Calculated properties

Formula	Space group	observed	Theory	net spin moment [μB/atom]
CrO2	I41/amd, tetragonal	CrO2 (P42/mnm): saturation moment per atom 0.677 μB (0 K)	r²SCAN+U	0.7
Li5CuO4	C2/m, monoclinic	-	r²SCANh	0.0
ZrTiN2	R-3m, rhombohedral	-	DFT-r2SCAN	0.0
W2CoNiSi2	P21/m, monoclinic	-	DFT-r2SCAN	0.0
Ra2LaBiO6	C2/m	-	DFT-r2SCAN	0.0
Sr2HfSe4	Pbam	-	r²SCAN+rVV10	0.0
Pb2MgF6	I4/mmm, tetragonal	-	DFT-HSE06	0.0
SeOCl2	P-1, triclinic	-	r²SCAN+rVV10	0.0
BaCoF6	R-3m, rhombohedral	-	DFT-r2SCAN	0.0
W2Te3S	Pm, monoclinic	-	r²SCAN+rVV10	0.0
Li2ReO3	C2/c, monoclinic	-	DFT-r2SCAN	0.0
Cd2Si2SbAs3	C2, monoclinic	-	r²SCAN+rVV10	0.0
CsAu5Si2P8	Pm, monoclinic	-	DFT-r2SCAN	0.0
Ba3NiOs2O9	P-3m1, trigonal	-	r²SCAN+U	0.0
Pd2AgTe	Fm-3m, cubic	-	r²SCAN+rVV10	0.0
Rb2ZnFe2S4	P42/nnm, tetragonal	-	DFT-r2SCAN	0.0